According to r²SCAN+rVV10, a Rh atom occupying a Mo lattice site (Rh<sub>Mo</sub>) in 2H-MoTe<sub>2</sub> (P6<sub>3</sub>/mmc) has a minimum Rh–Te interatomic distance in charge state -1 of 2.64 Å and a Δr(Rh) from the lattice site, q = -1 of 0.24 Å.